DFT (PBE) run on VFeB3 (Cmcm) finished: density = 5.87 g/cm³, energy above competing phases = -20 meV/atom, cohesive energy = 6.43 eV/atom, states at Fermi level = 0.48 per eV per atom
r²SCAN+rVV10 run on triclinic C₃H₄O₂Se (P1̄) finished: density = 2.25 g/cm³, energy above competing phases = 289 meV/atom, cohesive energy = 4.44 eV/atom
DFT (PBE) run on monoclinic SrP₂O₃N₂ (Cm) finished: density = 3.42 g/cm³, energy above competing phases = 54 meV/atom, cohesive energy = 5.33 eV/atom
DFT (r2SCAN) run on triclinic CuNiF₆ (P1̄) finished: density = 4.53 g/cm³, energy above competing phases = 19 meV/atom, cohesive energy = 3.52 eV/atom, states at Fermi level = 0.26 per eV per atom
DFT (PBE) run on hexagonal GdCu₂ (P6/mmm) finished: density = 8.29 g/cm³, energy above competing phases = 6 meV/atom, cohesive energy = 3.82 eV/atom, states at Fermi level = 0.61 per eV per atom
r²SCAN+rVV10 run on cubic AmTe (americium monotelluride) (Fm3̄m) finished: density = 9.32 g/cm³, cohesive energy = 4.27 eV/atom, states at Fermi level = 0.20 per eV per atom
DFT (r2SCAN) run on orthorhombic Li₂GaAlO₄ (C222₁) finished: density = 3.37 g/cm³, cohesive energy = 5.19 eV/atom
DFT (r2SCAN) run on cubic CaYReH₆ (F4̄3m) finished: density = 5.80 g/cm³, energy above competing phases = -84 meV/atom, cohesive energy = 3.73 eV/atom
r²SCAN+U+rVV10 run on orthorhombic VCl₂ (vanadium(II) chloride) (Pnnm) finished: density = 3.24 g/cm³ [experiment: VCl2 (P-3m1): density 3.09 g/cm³ (293 K)]
r²SCAN+rVV10 run on triclinic TiBr₃ (titanium tribromide) (P1̄) finished: density = 4.26 g/cm³, cohesive energy = 3.78 eV/atom [experiment: TiBr3 (R-3): density 4.4 g/cm³; TiBr3 (phase not stated): cohesive energy 3.41 eV per atom (heats of formation)]
DFT (r2SCAN) run on orthorhombic CrTe₂ (chromium ditelluride) (Pnnm) finished: density = 6.67 g/cm³, energy above competing phases = 39 meV/atom, cohesive energy = 3.02 eV/atom, states at Fermi level = 0.39 per eV per atom
DFT (r2SCAN) run on orthorhombic CsGaH₂ (Cmcm) finished: density = 3.77 g/cm³, energy above competing phases = 18 meV/atom, cohesive energy = 2.36 eV/atom
DFT (r2SCAN) run on cubic KSbF₆ (potassium hexafluoroantimonate) (Fm3̄m) finished: density = 2.46 g/cm³, energy above competing phases = 19 meV/atom, cohesive energy = 3.84 eV/atom [experiment: KSbF6 (cubic, Ia-3): density 3.457 g/cm³]
DFT (r2SCAN) run on cubic Ti₂WNi (Fm3̄m) finished: density = 9.68 g/cm³, energy above competing phases = 73 meV/atom, cohesive energy = 5.65 eV/atom, states at Fermi level = 0.44 per eV per atom
DFT (r2SCAN) run on tetragonal V₂OsSi (P4₂/mmc) finished: density = 10.28 g/cm³, cohesive energy = 6.00 eV/atom, states at Fermi level = 0.63 per eV per atom
r²SCAN+rVV10 run on Hg3Re2O8 (P-1), no spin finished: density = 8.42 g/cm³, cohesive energy = 4.45 eV/atom
DFT (r2SCAN) run on elpasolite Rb₂KCuF₆ finished: density = 3.84 g/cm³, cohesive energy = 3.73 eV/atom
DFT (r2SCAN) run on rhombohedral RbTaF₆ (rubidium hexafluorotantalate) (R3̄m) finished: density = 4.69 g/cm³, energy above competing phases = -54 meV/atom, cohesive energy = 5.27 eV/atom
DFT (PBE) run on orthorhombic Sr₂PdO₃ (Immm) finished: density = 5.90 g/cm³, energy above competing phases = -28 meV/atom, cohesive energy = 4.76 eV/atom [experiment: density 6.06 g/cm³ (X-ray density, X-ray powder diffraction)]
r²SCAN+U run on monoclinic CrF₂ (chromium(II) fluoride) (C2/c) finished: density = 3.58 g/cm³, energy above competing phases = 77 meV/atom [experiment: CrF2 (monoclinic, P21/c): density 3.79 g/cm³]
DFT (r2SCAN) run on orthorhombic Ta₉Si₄B (Fmmm) finished: density = 13.49 g/cm³, cohesive energy = 7.53 eV/atom, states at Fermi level = 0.313 per eV per atom
DFT (r2SCAN) run on orthorhombic RbPdH (Cmcm) finished: density = 4.40 g/cm³, cohesive energy = 2.65 eV/atom
DFT (PBE) run on tetragonal Lu₂Au₂Sn (P4₂/mnm) finished: density = 12.66 g/cm³, energy above competing phases = 14 meV/atom, cohesive energy = 4.33 eV/atom, states at Fermi level = 0.30 per eV per atom
r²SCAN+U run on rhombohedral MgMn₂ReO₆ (R3) finished: density = 6.26 g/cm³, energy above competing phases = 21 meV/atom